Simulation summary

With rev-vdW-DF2//r2SCAN+rVV10, we obtain for the reaction SiCl3CH3(g) → SiCl2CH3* + Cl* (dissociative adsorption) at two neighbouring atoms of a step's edge (bare C and bare C) on otherwise H-covered 4H-SiC(0001) with bilayer steps (2.62 nm² cell) (remark: r2SCAN+rVV10 missed its lab check on barriers; a spin crossing wasn't calculated; the saddle may be that of another motion) a TS energy vs. separated reactants of 0.69 eV and an activation energy of the reverse reaction of 1.96 eV.

Calculations on an excess Ga atom in non-crystalline SiO$_{2}$ (charge +2, Fermi level at mid-gap, mean over cells' lowest sites) with r²SCAN (remark: not checked against measurements; a learned potential made the glass) yield a formation energy in the Ga-rich limit (bulk Ga reference) of 4.02 eV and a formation energy with μ_Ga set to the energy of an isolated Ga atom of 1.18 eV.

With ωB97M-V/SMD//B3LYP-D4, we obtain for the fourth transition state in the aqueous cleavage of the Zn-O bond of Zn(OH)(H2O)2-OGa(OH)2(H2O) (a cluster model of an oxide of In, Ga, Zn or Sn, such as IGZO or ITO) by oxalic acid (3 further explicit waters, etchant at 1 mol/L, a path on which the metal first binds the new group; at this point: Zn-O breaks) a q$_{IAO}$(central Zn) of 1.57 e and an IAO charge on the leaving O of -0.91 e.

With rev-vdW-DF2, we obtain for the reaction Ru(chd)(CO)3* → Ru(cyclo[CH2CHCHCHCHCH])(CO)3* + H* on Ru(0001) precovered with 1.3 chd per nm² (1.59 nm² cell, chd: 1,3-cyclohexadiene) (remark: the search may have missed a lower arrangement of the layer) a TS C···H distance (bond cleavage) of 1.41 Å, an absolute value of the transition-state imaginary frequency, frozen slab of 738 1/cm, a net Bader charge on the adsorbate in the activated complex of -1.33 e and a zero-point vibrational energy correction to the forward reaction barrier of -0.23 eV.

Calculations on interstitial H near the a-HfO$_{2}$/a-Al$_{2}$O$_{3}$ interface (0.3 Å into the amorphous Al2O3 from interface 2, bonded to 1 O at charge +1, bonded to 2 Hf at charge -1, Fermi level at the VBM of amorphous HfO2, against H2 molecules) with r²SCAN (remark: one site in one model; its depth differs with its charge; not checked against measurements) yield a ΔE$_{f}$, charge state +1 of -1.91 eV.

With HSE06 on r2SCAN geometries, we obtain for an O atom (bonded to 2 Ga and 1 Zn; 3.09 Å from the defect) at an O vacancy holding one H (charge +1; as H on metal; the missing O was bonded to 3 Ga; nearest metals Ga at 1.8 Å, Ga at 2.0 Å, Ga at 2.0 Å, Zn at 3.2 Å and Ga at 3.4 Å) in a-Ga-Zn-O (cation ratio Ga:Zn = 5:1) (remark: such values missed their lab check; a learned potential made the glass; includes a lasting rearrangement of the glass) a nuclear quadrupole coupling constant C_Q of ¹⁷O of 5.29 MHz.

With PBE0-D3(BJ), we obtain for gaseous P(vinyl)3 a dipole moment of 1.04 D, a HOMO eigenvalue of -6.33 eV, a computed HOMO/LUMO gap, ΔE$_{H}$-L of 5.71 eV, a zero-point energy (ZPE) of 339.0 kJ/mol, a S⦵(298 K) of 381 J/(mol K) and a harmonic frequency of the strongest IR band of 956 1/cm.

With ωB97M-V//ωB97X-D3(BJ), we obtain for dissociative electron attachment to gas-phase PbCl$_{3}$ yielding PbCl$_{2}$⁻ + Cl (remark: not checked against measurements) a thermochemical threshold E$_{th}$(0 K) of -0.72 eV.

With r2SCAN ΔSCF on r2SCAN+rVV10 geometries, we obtain for a surface Mo atom (bonded to H and 10 Mo; level with the adsorbate-free surface's top heavy atom; one of 3 alike) beside the adsorbed product of the step NH2* → NH* + H* (earlier: NH2 is adsorbed alone) on adsorbate-free Mo (110) facet (coverage 0.89 per nm²) (remark: the product may have lower forms) a Mo 3d5/2 core-level binding energy (CLBE, Fermi-level reference, aligned to one measured peak) of 227.73 eV, a Mo 3d5/2 relative binding energy (substrate line set to zero) of -0.16 eV, an initial-state Mo 3d5/2 chemical shift referenced to the substrate signal of -0.02 eV and a ΔBE_final(Mo 3d5/2) vs. substrate peak of -0.14 eV.

With HSE06+rVV10 on r2SCAN+rVV10 geometries, we obtain for isolated Li atom on a suspended pristine 1H-MoSe$_{2}$ monolayer (remark: the same calculation in r2SCAN+rVV10 missed its lab check) an E$_{sheet}$ + E$_{free}$ atom − E$_{sheet}$+atom at the most stable site of 1.63 eV and an E$_{TS}$ (through-sheet penetration, free atom = 0) of 0.83 eV.

Calculations on the gas-phase reaction B(NHtBu)3 → B(NH2)(NHtBu)2 + Me2C=CH2 with transition-state theory on PBE0-D3(BJ) (remark: not checked against measurements) yield a base-10 logarithm of the high-pressure limiting rate constant (in s⁻¹) at 200 °C of -17.8, a base-10 logarithm of the high-pressure limiting rate constant (in s⁻¹) at 300 °C of -12.4 and a base-10 logarithm of the high-pressure limiting rate constant (in s⁻¹) at 400 °C of -8.6.

Calculations on gaseous InMe2(O2CH) (name: (formato)dimethylindium) with ωB97M-V//ωB97X-D3(BJ) yield a carbon 2p content of the orbital vacated by vertical electron removal of 78 %, an indium 5p content of the orbital vacated by vertical electron removal of 10 %, a hydrogen 1s content of the orbital vacated by vertical electron removal of 5 % and an RMS radius of the vertically ionized orbital of 2.1 Å.

Calculations on the gas-phase reaction Ta(vinyl)F4 → TaF4 + vinyl with a collision-limit estimate on r2SCAN-D4//PBE0-D3(BJ) (remark: not checked against measurements) yield a log₁₀ of the upper-bound high-pressure-limit rate coefficient in s⁻¹ at 200 °C of -15.3, a log₁₀ of the upper-bound high-pressure-limit rate coefficient in s⁻¹ at 300 °C of -9.3 and a log₁₀ of the upper-bound high-pressure-limit rate coefficient in s⁻¹ at 400 °C of -5.1.

With HSE06, we obtain for yttrium on the hafnium site (YHf) in monoclinic hafnium dioxide (remark: the host's gap may be too narrow; not checked against measurements) a transition level ε(1+/1−) measured from the VBM of 0.80 eV and a transition level ε(1+/1−) measured down from the CBM of 4.89 eV.

Calculations on an O atom (bonded to 1 In and 3 Zn; 3.73 Å from the defect) at interstitial H (charge -1; as H on metal; nearest metals Zn at 1.5 Å, In at 2.2 Å, Zn at 2.5 Å, In at 2.6 Å and Zn at 2.8 Å) in a-In-Zn-O (cation ratio In:Zn = 1:2) with LAK on r2SCAN geometries (remark: such values missed their lab check; a learned potential made the glass; usually not the lowest form at this charge; includes a lasting rearrangement of the glass) yield a nuclear quadrupole coupling constant C_Q of ¹⁷O of -2.08 MHz.

With B2GP-PLYP-D3(BJ)//ωB97X-D3(BJ), we obtain for dissociative electron capture by gaseous NClBr$_{2}$ to form atomic bromine and NClBr⁻ (a loose cluster of fragments) (remark: not checked against measurements) a thermochemical threshold E$_{th}$(0 K) of -1.20 eV.

With transition-state theory on rev-vdW-DF2//r2SCAN+rVV10, we obtain for the reaction HfCp(NMe2)3 → Hf(C5H5)(NMe2)2* + NMe2* (HfCp(NMe2)3 = (cyclopentadienyl)tris(dimethylamido)hafnium) at a full inhibitor layer of acetylacetone (enol) (bound by Hacac → C5H7O2* + ½ H2; 2.7 per nm²) on bare (110) face of tungsten (1.48 nm² cell, gas at 10 Pa) (remark: not checked against measurements; from a constrained structure, not a true saddle; the final products' energy is unknown; with estimated vibrations) a log10 of the site-normalised net rate (s⁻¹) at 150 °C, parallel reactions not considered of -72.5, a log10 of the site-normalised net rate (s⁻¹) at 250 °C, parallel reactions not considered of -60.0 and a log10 of the site-normalised net rate (s⁻¹) at 350 °C, parallel reactions not considered of -51.5.

Calculations on the band of the O-H stretch of OH bonded to Si (2 modes per cell) at the reacting site before the step O-H* + Hf(MeCp)2Me(OMe) → O-Hf(MeCp)2(OMe)* + CH4 on α-cristobalite SiO2(101) with 4.9 single silanols per nm² (1.6 nm² cell) with r2SCAN+rVV10 (remark: not checked against measurements) yield an absolute IR intensity A per cell (E-field perpendicular to the surface) of 8.9 km/mol.

With a collision-limit estimate on ωB97M(2)//PBE0-D3(BJ), we obtain for the gas-phase reaction TeMe(iBu) → TeMe + iBu (remark: not checked against measurements; spin-orbit coupling is treated only roughly) a log₁₀ of the upper-bound high-pressure-limit rate coefficient in s⁻¹ at 200 °C of -5.5, a log₁₀ of the upper-bound high-pressure-limit rate coefficient in s⁻¹ at 300 °C of -1.1 and a log₁₀ of the upper-bound high-pressure-limit rate coefficient in s⁻¹ at 400 °C of 1.9.

Calculations on monoclinic (P21/c) HfO2 with Zr on 75% of the cation sites, with the dopants filling adjacent cation planes in turn, normal to the polar phase's c axis (stress-free, Zr24Hf8O64 cell) with HSE06 yield a computed energy band gap (counting any defect levels) of 5.36 eV.

With RPBE//rev-vdW-DF2, we obtain for the splitting of adsorbed C$_{2}$H$_{5}$ into adsorbed CH$_{3}$CH and one hydrogen adatom on the silicon-terminated (210) face of TiSi (axis lengths b < c < a) (remark: not checked against measurements) a reaction energy for separately adsorbed reactants and products of 0.08 eV.

Calculations on a 5-layer stack of WSe2 in AbA BcB CaC AcA CbC stacking (sites lettered from the bottom, anions in capitals) with optB86b-vdW (remark: not checked against measurements) yield a lattice parameter fixed to that of the isolated monolayer of 3.297 Å, an interlayer binding energy per interface of 24.98 meV/Å², an electrostatic potential offset between vacuum plateaus (top minus bottom) of -152.3 mV and a 2D electric polarization along the upward surface normal of -1.348 pC/m.

With r2SCAN with spin–orbit coupling + Boltzmann transport with a constant mean free path, we obtain for tantalum dihydride [Fm$\bar{3}$m, #225] (r2SCAN structure) (remark: not checked against measurements) a [ρ(B) − ρ(0)]/ρ(0) (orbital, B ⊥ J, mean of three axes, Bλ = 100 T nm) of 0.46 %, a [ρ(B) − ρ(0)]/ρ(0) (orbital, B ⊥ J, mean of three axes, Bλ = 1000 T nm) of 17 %, an ordinary (orbital) longitudinal magnetoresistance averaged over three axes at a field–mean-free-path product of 100 T nm of 0.11 % and an ordinary (orbital) longitudinal magnetoresistance averaged over three axes at a field–mean-free-path product of 1000 T nm of 4.2 %.

With rev-vdW-DF2, we obtain for the (001) surface of NbAl3 [I4/mmm] (outer planes as cut: Al2/AlNb/Al2/AlNb at depths of 0.0/2.2/4.3/6.5 Å, axes: 3.8 × 3.8 × 8.6 Å) (remark: not checked against measurements) a work function Φ of 4.41 eV.

Calculations on monoclinic (P21/c) Hf0.5Zr0.5O2 with Al on 6.25% of the cation sites, Si on 3.12% of the cation sites and compensating vacancies on 1.56% of the O sites (stress-free, one quasi-random Zr15Hf14Al2SiO63 cell) with r2SCAN+rVV10 yield an average effective coordination number of Al of 5.3, an average bond length of Al of 1.930 Å, an average effective coordination number of Hf of 6.4, an average bond length of Hf of 2.115 Å, an average effective coordination number of Zr of 6.3 and an average bond length of Zr of 2.121 Å.

Calculations on one impact of a neutral 5 eV Ar atom on graphite(0001) surface (incident at 45° from the normal, on a line that passes 1.26 Å from C at the top and 0.43 Å from C at the top, slab at 0 K, at the moment of the greatest force on the projectile) with r2SCAN molecular dynamics (remark: the total energy wasn't well conserved; one trajectory, not a mean) yield an E$_{k}$(projectile) of 2.82 eV.

Calculations on a Ga atom (bonded to 4 O; 3.85 Å from the defect) at an O vacancy (charge +2; the missing O was bonded to 1 In, 1 Ga and 2 Zn; nearest metals Zn at 2.1 Å, Zn at 2.3 Å, In at 2.5 Å, Zn at 3.0 Å and Ga at 3.1 Å) in amorphous InGaZnO$_{4}$ generated with a cooling rate of 3 K/ps with r²SCAN (remark: not checked against measurements; a learned potential made the glass; includes a lasting rearrangement of the glass; without the cell's charged background, about 0.2 eV higher per unit of positive charge; with the core hole its sign may differ) yield a Ga 1s BE shift (initial state only) vs. mean Ga BE of the defect-free film of -0.40 eV and a Ga 1s binding energy shift without final-state effects, relative to the same atom in the absence of the defect of -0.06 eV.

With ωB97M(2)//PBE0-D3(BJ), we obtain for the gas-phase reaction SbBr3 → SbBr2 + Br a BDE at 298 K of 268.0 kJ/mol.

Calculations on Ni adatom on free-standing monovacancy graphene (one C atom missing) with HSE06+rVV10 on r2SCAN+rVV10 geometries (remark: not checked against measurements; leaving the opening costs more) yield an energy barrier for passing through the monolayer from the landing site of 2.18 eV.

Calculations on Mo(CO)6 adsorbed on a full inhibitor layer of pivalic acid (bound by tBuCOOH + OH* → C5H9O2* + H2O; 3.6 per nm²) on amorphous Al$_{2}$O$_{3}$ film surface with an areal OH density of 7.2/nm² (1.11 nm² cell, gas at 10 Pa) with transition-state theory on optB88-vdW//r2SCAN+rVV10 (remark: not checked against measurements; one patch of a glass that a learned potential made; the slab has a lower form; with estimated vibrations) yield a log10 of the equilibrium site occupancy (fraction of sites) by the intact molecule at 250 °C, neglecting reactions of -8.6.

Calculations on SiH$_{2}$Cl$_{2}$ on clean RuAl(110) (coverage 1.00 per nm², reacted: split into SiCl (on Ru), 2 × H (on Ru) and Cl (on Al and Ru), 2 Si-H and 1 Si-Cl bonds opened) with r2SCAN+rVV10 (remark: this method missed its lab check; other products may be lower) yield an E$_{ads}$ for reactive adsorption from the gas phase (negative if exothermic) of -4.50 eV.

Calculations on substitutional F_O in a TiN(111)/o-Hf$_{0.5}$Zr$_{0.5}$O$_{2}$/TiN(111) stack (1.1 Å from the electrode's outer plane at interface 1, at a site bonded to 3 Ti + 1 Zr, 6.3×10¹³ per cm²) with PBEsol (remark: one site in one model; includes another atom's leaving its site; the oxide holds a little charge at the Fermi level; only its sign was checked against measurements) yield an electron barrier shift (positive for an increase in effective work function) of 0.00 eV.